Simulation summary

Q: What does r2SCAN-D4/SMD//B3LYP-D4 with no outer waters give for the anation of [Ru(H$_2$O)$_6$]³⁺ by C$_7$H$_5$N$_2$⁻ in aqueous medium to yield [Ru(C$_7$H$_6$N$_2$)(OH)(H$_2$O)$_4$]²⁺ and H$_2$O (ligand, in any protonation state: benzimidazole) (remark: the same calculation in ωB97M-V/SMD missed its lab check; the method's mean absolute error on like measurements is 8.8 log units)?
A: The log10 of the binding constant at 25 °C is 34.0.

Task: estimate the ωB97M-V/C-PCM//B3LYP-D4 with no outer waters result for the formation of [FeF$_4$(H$_2$O)$_2$]⁻ from [FeF$_3$(H$_2$O)$_3$] and F⁻ in water with release of H$_2$O (remark: the same calculation in ωB97M-V/SMD missed its lab check).
Answer: log10 of the binding constant at 25 °C 17.1

Task: estimate the ωB97M-V/SMD//B3LYP-D4 with 12 explicit outer waters result for ligand exchange in water (C$_{10}$H$_8$N$_2$ + [In(H$_2$O)$_6$]³⁺ ⇌ [In(C$_{10}$H$_8$N$_2$)(H$_2$O)$_4$]³⁺ + 2 H$_2$O) (ligand, in any protonation state: 2,2′-bipyridine) (remark: this method missed its lab check; the method's mean absolute error on like measurements is 1.8 log units).
Answer: log10 of the binding constant at 25 °C 7.8 and standard Gibbs energy of reaction at 25 °C -44.6 kJ/mol

Q: What does ωB97M-V/SMD//B3LYP-D4 with no outer waters give for the complexation equilibrium [Mg(H$_2$O)$_6$]²⁺ + Cl⁻ ⇌ [MgCl(H$_2$O)$_5$]⁺ + H$_2$O in water (remark: this method missed its lab check; the method's mean absolute error on like measurements is 8.1 log units)?
A: The log10 of the binding constant at 25 °C is 4.7 and the standard Gibbs energy of reaction at 25 °C is -26.9 kJ/mol.

Task: estimate the ωB97M-V/SMD//B3LYP-D4 with no outer waters result for the aqueous equilibrium [Cu(H2O)6]²⁺ + S2O3²⁻ ⇌ [Cu(S2O3)(H2O)3] + 3 H2O (ligand, in any protonation state: thiosulfate) (remark: this method missed its lab check; the method's mean absolute error on like measurements is 8.1 log units).
Answer: log10 of the binding constant at 25 °C 17.5 and standard Gibbs energy of reaction at 25 °C -100.0 kJ/mol

Task: estimate the ωB97M-V/SMD//B3LYP-D4 with 12 explicit outer waters result for the binding of F⁻ to [InF$_5$(H$_2$O)]²⁻ in water to give [InF$_6$]³⁻ and H$_2$O (remark: this method missed its lab check; the method's mean absolute error on like measurements is 1.8 log units).
Answer: log10 of the binding constant at 25 °C -2.4 and standard Gibbs energy of reaction at 25 °C 13.9 kJ/mol

Q: What does PBE0-D3(BJ)/SMD//B3LYP-D4 with 12 explicit outer waters give for the anation of [La(H$_2$O)$_9$]³⁺ by H$_2$PO$_4$⁻ in aqueous medium to yield [La(H$_2$PO$_4$)(H$_2$O)$_8$]²⁺ and H$_2$O (ligand, in any protonation state: phosphate) (remark: the same calculation in ωB97M-V/SMD missed its lab check; the method's mean absolute error on like measurements is 2.2 log units)?
A: The log10 of the binding constant at 25 °C is 2.4.

Task: estimate the LC-ωPBE-D3(BJ)/SMD//B3LYP-D4 with no outer waters result for [Fe(H$_2$O)$_6$]³⁺(aq) + C$_2$H$_8$N$_2$(aq) ⇌ [Fe(C$_2$H$_9$N$_2$)(OH)(H$_2$O)$_4$]³⁺(aq) + H$_2$O (ligand, in any protonation state: ethylenediamine) (remark: the same calculation in ωB97M-V/SMD missed its lab check; the method's mean absolute error on like measurements is 8.8 log units).
Answer: log10 of the binding constant at 25 °C 21.5

Task: estimate the PBE0-D3(BJ)/SMD//B3LYP-D4 with no outer waters result for the ligand exchange [Ru(H$_2$O)$_6$]²⁺ + C$_3$H$_2$O$_4$²⁻ ⇄ [Ru(C$_3$H$_2$O$_4$)(H$_2$O)$_4$]⁰ + 2 H$_2$O in aqueous medium (ligand, in any protonation state: malonate) (remark: the same calculation in ωB97M-V/SMD missed its lab check; the method's mean absolute error on like measurements is 8.8 log units).
Answer: log10 of the binding constant at 25 °C 16.4

Task: estimate the ωB97M-V/C-PCM//B3LYP-D4 with no outer waters result for the aqueous complexation reaction [CoCl$_2$(H$_2$O)$_4$]⁺ + Cl⁻ = [CoCl$_3$(H$_2$O)$_3$]⁰ + H$_2$O (remark: the same calculation in ωB97M-V/SMD missed its lab check; a closed shell was kept, though an open one is lower).
Answer: log10 of the binding constant at 25 °C 8.4

Q: What does PBE0-D3(BJ)/SMD//B3LYP-D4 with no outer waters give for the ligand substitution [Cu(H$_2$O)$_6$]²⁺ + CH$_3$O$_3$S⁻ ⇄ [Cu(CH$_3$O$_3$S)(H$_2$O)$_5$]⁺ + H$_2$O in aqueous medium (ligand, in any protonation state: methanesulfonate) (remark: the same calculation in ωB97M-V/SMD missed its lab check; the method's mean absolute error on like measurements is 8.8 log units)?
A: The log10 of the binding constant at 25 °C is 3.1.

Q: What does ωB97M-V/SMD//B3LYP-D4 with 12 explicit outer waters give for the ligand exchange [Ni(H$_2$O)$_6$]²⁺ + CO$_3$²⁻ ⇄ [Ni(CO$_3$)(H$_2$O)$_4$]⁰ + 2 H$_2$O in aqueous medium (ligand, in any protonation state: carbonate) (remark: this method missed its lab check; the method's mean absolute error on like measurements is 1.8 log units)?
A: The log10 of the binding constant at 25 °C is 8.6 and the standard Gibbs energy of reaction at 25 °C is -49.2 kJ/mol.

Task: estimate the PBE0-D3(BJ)/SMD//B3LYP-D4 with 12 explicit outer waters result for [Ir(H$_2$O)$_6$]³⁺(aq) + NH$_2$OH(aq) ⇌ [Ir(NH$_2$OH)(H$_2$O)$_5$]³⁺(aq) + H$_2$O (ligand, in any protonation state: hydroxylamine) (remark: the same calculation in ωB97M-V/SMD missed its lab check; the method's mean absolute error on like measurements is 2.2 log units).
Answer: log10 of the binding constant at 25 °C 11.9

Task: estimate the ωB97M-V/SMD//B3LYP-D4 with no outer waters result for the aqueous-phase conversion of [In(H$_2$O)$_6$]³⁺ to [In(C$_2$H$_3$O$_3$)(H$_2$O)$_4$]²⁺ by uptake of C$_2$H$_3$O$_3$⁻ and loss of 2 H$_2$O (ligand, in any protonation state: glycolate) (remark: this method missed its lab check; the method's mean absolute error on like measurements is 8.1 log units).
Answer: log10 of the binding constant at 25 °C 10.0 and standard Gibbs energy of reaction at 25 °C -57.2 kJ/mol

Q: What does PBE0-D3(BJ)/SMD//B3LYP-D4 with no outer waters give for the aqueous equilibrium [CeF4(H2O)2]⁻ + F⁻ ⇌ [CeF5]²⁻ + 2 H2O (remark: the same calculation in ωB97M-V/SMD missed its lab check; the method's mean absolute error on like measurements is 8.8 log units)?
A: The log10 of the binding constant at 25 °C is 10.1.

Task: estimate the ωB97M-V/SMD//B3LYP-D4 with 12 explicit outer waters result for the conversion of aqueous [Sr(H$_2$O)$_9$]²⁺ to [Sr(H$_2$PO$_4$)(H$_2$O)$_7$]⁺ with uptake of one H$_2$PO$_4$⁻ and loss of 2 H$_2$O (ligand, in any protonation state: phosphate) (remark: this method missed its lab check; the method's mean absolute error on like measurements is 1.8 log units).
Answer: log10 of the binding constant at 25 °C -0.9 and standard Gibbs energy of reaction at 25 °C 5.3 kJ/mol

Task: estimate the ωB97M-V/SMD//B3LYP-D4 with 12 explicit outer waters result for [RhCl4(H2O)2]⁻ + Cl⁻ = [RhCl5(H2O)]²⁻ + H2O (aqueous) (remark: this method missed its lab check; the method's mean absolute error on like measurements is 1.8 log units).
Answer: log10 of the binding constant at 25 °C -1.9 and standard Gibbs energy of reaction at 25 °C 10.7 kJ/mol

Q: What does PBE0-D3(BJ)/SMD//B3LYP-D4 with no outer waters give for the ligand substitution [Ru(C$_2$H$_3$O$_2$)(H$_2$O)$_5$]²⁺ + C$_2$H$_3$O$_2$⁻ ⇄ [Ru(C$_2$H$_3$O$_2$)$_2$(H$_2$O)$_4$]⁺ + H$_2$O in aqueous medium (ligand, in any protonation state: acetate) (remark: the same calculation in ωB97M-V/SMD missed its lab check; the method's mean absolute error on like measurements is 8.8 log units)?
A: The log10 of the binding constant at 25 °C is 13.0.

Task: estimate the r2SCAN-D4/SMD//B3LYP-D4 with no outer waters result for [Pt(H$_2$O)$_4$]²⁺ + C$_2$H$_8$N$_2$ = [Pt(C$_2$H$_8$N$_2$)(H$_2$O)$_2$]²⁺ + 2 H$_2$O (aqueous) (ligand, in any protonation state: ethylenediamine) (remark: the same calculation in ωB97M-V/SMD missed its lab check; the method's mean absolute error on like measurements is 8.8 log units).
Answer: log10 of the binding constant at 25 °C 37.3

Task: estimate the r2SCAN-D4/SMD//B3LYP-D4 with no outer waters result for the aqueous-phase conversion of [Ga(H$_2$O)$_6$]³⁺ to [Ga(SO$_3$)(H$_2$O)$_5$]⁺ by uptake of SO$_3$²⁻ and loss of H$_2$O (ligand, in any protonation state: sulfite) (remark: the same calculation in ωB97M-V/SMD missed its lab check; the method's mean absolute error on like measurements is 8.8 log units).
Answer: log10 of the binding constant at 25 °C 28.8

Q: What does ωB97M-V/SMD//B3LYP-D4 with 12 explicit outer waters give for the anation of [Bi(H$_2$O)$_8$]³⁺ by H$_2$PO$_4$⁻ in aqueous medium to yield [Bi(H$_2$PO$_4$)(H$_2$O)$_7$]²⁺ and H$_2$O (ligand, in any protonation state: phosphate) (remark: this method missed its lab check; the method's mean absolute error on like measurements is 1.8 log units)?
A: The log10 of the binding constant at 25 °C is 2.8 and the standard Gibbs energy of reaction at 25 °C is -15.9 kJ/mol.

Q: What does ωB97M-V/SMD//B3LYP-D4 with no outer waters give for the aqueous equilibrium [Fe(H2O)6]³⁺ + C3H5O3⁻ ⇌ [Fe(C3H5O3)(H2O)4]²⁺ + 2 H2O (ligand, in any protonation state: L-lactate) (remark: this method missed its lab check; the method's mean absolute error on like measurements is 8.1 log units)?
A: The log10 of the binding constant at 25 °C is 15.0 and the standard Gibbs energy of reaction at 25 °C is -85.4 kJ/mol.

Q: What does r2SCAN-D4/SMD//B3LYP-D4 with 12 explicit outer waters give for the aqueous equilibrium [TiF5(H2O)]⁻ + F⁻ ⇌ [TiF6]²⁻ + H2O (remark: the same calculation in ωB97M-V/SMD missed its lab check; the method's mean absolute error on like measurements is 1.9 log units)?
A: The log10 of the binding constant at 25 °C is 0.9.

Task: estimate the PBE0-D3(BJ)/SMD//B3LYP-D4 with 12 explicit outer waters result for the formation of [Au(NH$_2$OH)(H$_2$O)]⁺ from [Au(H$_2$O)$_2$]⁺ and NH$_2$OH in aqueous solution with release of H$_2$O (ligand, in any protonation state: hydroxylamine) (remark: the same calculation in ωB97M-V/SMD missed its lab check; the method's mean absolute error on like measurements is 2.2 log units).
Answer: log10 of the binding constant at 25 °C 9.1

Task: estimate the LC-ωPBE-D3(BJ)/SMD//B3LYP-D4 with no outer waters result for the aqueous complexation reaction [VOCl(H$_2$O)$_4$]⁺ + Cl⁻ = [VOCl$_2$(H$_2$O)$_3$]⁰ + H$_2$O (remark: the same calculation in ωB97M-V/SMD missed its lab check; the method's mean absolute error on like measurements is 8.8 log units).
Answer: log10 of the binding constant at 25 °C 8.3

Q: What does LC-ωPBE-D3(BJ)/SMD//B3LYP-D4 with no outer waters give for the aqueous equilibrium [Ru(H2O)6]³⁺ + C7H5O2⁻ ⇌ [Ru(C7H5O2)(H2O)5]²⁺ + H2O (ligand, in any protonation state: benzoate) (remark: the same calculation in ωB97M-V/SMD missed its lab check; the method's mean absolute error on like measurements is 8.8 log units)?
A: The log10 of the binding constant at 25 °C is 15.6.

Q: What does PBE0-D3(BJ)/SMD//B3LYP-D4 with 12 explicit outer waters give for the complexation equilibrium [GaCl(H$_2$O)$_5$]²⁺ + Cl⁻ ⇌ [GaCl$_2$(H$_2$O)$_4$]⁺ + H$_2$O in water (remark: the same calculation in ωB97M-V/SMD missed its lab check; the method's mean absolute error on like measurements is 2.2 log units)?
A: The log10 of the binding constant at 25 °C is -0.3.

Q: What does ωB97M-V/SMD//B3LYP-D4 with no outer waters give for [Hg(NH$_3$)$_4$]²⁺(aq) + NH$_3$(aq) ⇌ [Hg(NH$_3$)$_5$]²⁺(aq) (remark: this method missed its lab check; the method's mean absolute error on like measurements is 8.1 log units)?
A: The log10 of the binding constant at 25 °C is -1.8 and the standard Gibbs energy of reaction at 25 °C is 10.5 kJ/mol.

Q: What does ωB97M-V/C-PCM//B3LYP-D4 with no outer waters give for the aqueous-phase conversion of [Ga(H$_2$O)$_6$]³⁺ to [Ga(C$_2$H$_4$NO$_2$)(H$_2$O)$_4$]²⁺ by uptake of C$_2$H$_4$NO$_2$⁻ and loss of 2 H$_2$O (ligand, in any protonation state: glycinate) (remark: the same calculation in ωB97M-V/SMD missed its lab check)?
A: The log10 of the binding constant at 25 °C is 30.2.

Q: What does LC-ωPBE-D3(BJ)/SMD//B3LYP-D4 with no outer waters give for C$_3$H$_3$NS binding to [Zn(H$_2$O)$_6$]²⁺ in water (giving [Zn(C$_3$H$_3$NS)(H$_2$O)$_5$]²⁺ + H$_2$O) (ligand, in any protonation state: thiazole) (remark: the same calculation in ωB97M-V/SMD missed its lab check; the method's mean absolute error on like measurements is 8.8 log units)?
A: The log10 of the binding constant at 25 °C is 2.1.

Task: estimate the PBE0-D3(BJ)/SMD//B3LYP-D4 with no outer waters result for the aqueous equilibrium [Cr(H2O)6]³⁺ + C2H8N2 ⇌ [Cr(C2H8N2)(H2O)4]³⁺ + 2 H2O (ligand, in any protonation state: ethylenediamine) (remark: the same calculation in ωB97M-V/SMD missed its lab check; the method's mean absolute error on like measurements is 8.8 log units).
Answer: log10 of the binding constant at 25 °C 19.9

Task: estimate the PBE0-D3(BJ)/SMD//B3LYP-D4 with 12 explicit outer waters result for the aqueous complexation reaction [MoF$_2$(H$_2$O)$_4$]⁺ + F⁻ = [MoF$_3$(H$_2$O)$_3$]⁰ + H$_2$O (remark: the same calculation in ωB97M-V/SMD missed its lab check; the method's mean absolute error on like measurements is 2.2 log units).
Answer: log10 of the binding constant at 25 °C 3.3